At the r2SCAN level, the Br interstitial (Br_i) in TaC (tantalum(IV) carbide) (Fm-3m, No. 225) (Br takes a site of C and pushes that atom out, under 1 bar of Br2, if no compound forms) (remark: not checked against measurements; the small cell strains the interstitial, raising its energy) shows a log₁₀ c_eq (dissolved Br atoms per host atom, T = 100 °C) of -145.9, a log₁₀ c_eq (dissolved Br atoms per host atom, T = 400 °C) of -82.8 and a log₁₀ c_eq (dissolved Br atoms per host atom, T = 800 °C) of -53.5.

According to ωB97M-V/C-PCM//B3LYP-D4, the aqueous cleavage of the Si-Br bond of Si(SiH3)3-Br (a cluster model of silicon after a halogen's etch) by OH⁻ (2 further explicit waters, etchant at 1 mol/L, direct path with no adduct) (remark: this method missed its lab check; rough, as its top isn't a saddle) has an effective activation Gibbs energy at 25 °C (maximum rise above the lowest preceding minimum, reactants included) of 33.7 kJ/mol and a log10 k (Eyring, per bond, k in s⁻¹, 25 °C, 1 M etchant) of 6.9.

According to LAK on r2SCAN geometries, a Ga atom (with a share of the trapped electrons; neighbours O at 1.88, 1.94, 1.96 and 2.03 Å; nearest metal Ga at 2.57 Å; 4.29 Å from the defect) at interstitial H (charge -1; as a hydroxyl; nearest metals Ga at 2.4 Å, In at 2.4 Å, Ga at 2.5 Å, Zn at 2.6 Å and Ga at 2.7 Å) in amorphous In-Ga-Zn oxide (In:Ga:Zn = 1:4:1) (remark: such values missed their lab check; a learned potential made the glass; metals trap two of the electrons, and in HSE06 such forms are almost never as stable as charge +1) has a C_Q(⁷¹Ga) of 9.0 MHz and an asymmetry η_Q of the quadrupole coupling tensor of 0.47.

According to r2SCAN on HSE06 geometries, the complex formed by a vacancy on the O sublattice and a substitutional Nb impurity at the Hf site (VO–NbHf) in monoclinic hafnium(IV) oxide (charge +2, spin 1/2, on the O site with 3 Hf at a mean 2.08 Å, about C1 symmetry) has a net spin magnetization summed over all Hf sites of 0.20 electrons, a net spin magnetization summed over all Nb sites of 0.50 electrons and a net spin magnetization summed over all O sites of 0.30 electrons.

According to HSE06 (partly with r2SCAN force constants) + T-matrix, Bi on Si's site in beta-Si3N4 (P63/m) (charge -1, Bi relaxed off the site, like an interstitial beside a vacancy) (remark: not checked against measurements; the defect's scattering is probably a little low; a charged defect's resonance can depend on the cell's size; this method makes the pure crystal's conductivity far too high) has a lowest-lying phonon scattering resonance frequency, phase-shift derived, sharp or broad of 2.4 THz.

At the rev-vdW-DF2 level, an ordered monolayer of the amine C4H11N (R-NH2 → RNH2*, R = butyl) on β-Mo2N, clean (001) surface (5.54 molecules per nm², 1 per cell) (remark: this kind of calculation missed its lab check; r2SCAN+rVV10's magnetism here may be an artefact; such changes were mostly too negative; its size may be too small, as electrons can leak through the layer) shows a work function change upon coating of -2.52 eV.

According to r2SCAN on HSE06 geometries, the complex formed by a substitutional N impurity at the O site and a substitutional Hf impurity at the Si site (NO–HfSi) in α-quartz silicon(IV) oxide (P3221, No. 154) (charge +2, spin 1/2, about C1 symmetry, nucleus: Si with 3 O at 1.58 to 1.70 Å and 1 N at 1.80 Å, 1.8 Å from the atom with the most spin) (remark: the isotropic part lacks core polarization) has a ²⁹Si isotropic hf coupling (A_xx + A_yy + A_zz)/3 of 17.3 MHz and an anisotropic ²⁹Si hyperfine constant b (A∥ = a + 2b) of -1.50 MHz.

According to r2SCAN+rVV10, a shorted capacitor of polar (Pca21) Hf0.5Zr0.5O2 (111) between Ru(0001) electrodes (6 cation planes thick, ordered alloy, hcp Ru strained to fit the film, abrupt single-domain model, polarization counted from cubic fluorite, with Mg in place of all the outermost cations and 1 O removed for each outermost cation at its top interface, polarized away from the top interface) (remark: the same calculation in HSE06 missed its lab check) has an n-type SBH (polarization away from the interface) of 2.87 eV, an electron barrier Φ_e at the interface with positive bound polarization charge of 1.96 eV, a hole barrier height for polarization directed away from the interface of 1.70 eV and a hole injection barrier at the electrode to which the polarization points of 2.60 eV.

According to HSE06, a substitutional Ru impurity at the Zr site (RuZr) in m-zirconium(IV) oxide (charge -3, spin 1/2, about C1 symmetry, nucleus: Zr with 7 O at 2.01 to 2.30 Å and 1 Ru at 2.79 Å, 2.79 Å from the atom with the most spin) (remark: hardly checked against measurements for such a metal; this charge is never the stable one; the isotropic part is numerically unsure by about 3 MHz; the isotropic part lacks core polarization) has a ⁹¹Zr Fermi contact term A_iso of 1.59 MHz.

At the r2SCAN level, an O atom (bonded to 2 In and 1 Ga; 3.00 Å from the defect) at an O vacancy holding one H (charge +1; as H on metal; the missing O was bonded to 3 In and 1 Ga; nearest metals In at 2.1 Å, In at 2.3 Å, In at 2.3 Å, Ga at 2.4 Å and Ga at 3.7 Å) in amorphous In-Ga-Zn-O (In:Ga:Zn = 3:2:1) (remark: not checked against measurements; a learned potential made the glass; without the cell's charged background, about 0.2 eV higher per unit of positive charge; with the core hole its sign may differ) shows an initial-state ΔBE(O 1s) vs. the O mean in the defect-free film of -0.21 eV and a change in the atom's initial-state O 1s binding energy on introducing the defect of 0.10 eV.

According to transition-state theory with Eckart tunneling on ωB97M-V//ωB97X-D3(BJ), the protolytic elimination of HF from SiF4 + HN(CH3)2 to form SiF3N(CH3)2 in the gas phase (remark: this method missed its lab check on rates) has a log₁₀ of the rate coefficient in cm³ molecule⁻¹ s⁻¹ at 100 °C in the high-pressure limit of -25.9, a log₁₀ of the rate coefficient in cm³ molecule⁻¹ s⁻¹ at 200 °C in the high-pressure limit of -23.4, a log₁₀ of the rate coefficient in cm³ molecule⁻¹ s⁻¹ at 300 °C in the high-pressure limit of -21.7 and a log₁₀ of the rate coefficient in cm³ molecule⁻¹ s⁻¹ at 400 °C in the high-pressure limit of -20.5.

According to harmonic transition-state theory on RPBE//rev-vdW-DF2, the reaction Ta(cyclo[CCHCHCHCH])(CO)4* → Ta(CO)4* + cyclo[CCHCHCHCH]* on N-terminated ε-TaN(10-11) (remark: an adsorbate's ring lies on the surface, and has nearly left its metal) has a log10(k_f/s⁻¹) at 200 °C of 7.2, a log10(k_f/s⁻¹) at 300 °C of 8.1 and a log10(k_f/s⁻¹) at 400 °C of 8.8.

According to PBE0-D3(BJ)/SMD//B3LYP-D4, Si–Si bond scission in SiH2(OH)-SiH3 (Si cluster model) by aqueous F⁻ in the presence of NH4⁺ (3 further explicit waters, etchant at 1 mol/L, its parts already together, associative path) (remark: this method missed its lab check) has an effective activation Gibbs energy at 25 °C (maximum rise above the lowest preceding minimum, reactants included) of 59.7 kJ/mol and a log10 of the per-bond transition state theory rate in s⁻¹ at 25 °C with 1 M preformed etchant complex of 2.3.

At the PBEsol on HSE06 geometries level, the C interstitial (C_i) in Ge (germanium) (at the measured lattice, charge +1, spin 1/2, about C2v symmetry, nucleus: Ge with 4 Ge at 2.43 to 2.45 Å, 3.44 Å from the atom with the most spin, mean of 4 alike) (remark: the isotropic part lacks core polarization) shows an isotropic ⁷³Ge hyperfine constant of -11.8 MHz and a ⁷³Ge axial hyperfine parameter b (defined by A∥ = a + 2b) of -1.55 MHz.

According to LDA, tetragonal (P42/nmc) HfO2 with Y on 6.25% of the cation sites and Mo on 3.12% of the cation sites (stress-free, one quasi-random Hf29Y2MoO64 cell) (remark: not checked against measurements; the tetragonal cell is distorted, and is tetragonal only on average) has a computed energy gap (counting any defect levels) of 2.19 eV.

At the optB88-vdW level, WS2 (tungsten(IV) sulfide) (P63/mmc, No. 194) (2H polytype, in shear on (10-10) along [-12-10], other stresses relaxed) (remark: past the first instability in r2SCAN+rVV10) shows a τ_true at shear strain γ = 14% of 10.3 GPa, a τ_true at shear strain γ = 17.5% of 11.4 GPa, a τ_true at shear strain γ = 21% of 11.9 GPa, a τ_true at shear strain γ = 24.5% of 11.7 GPa and a τ_true at shear strain γ = 28% of 11.2 GPa.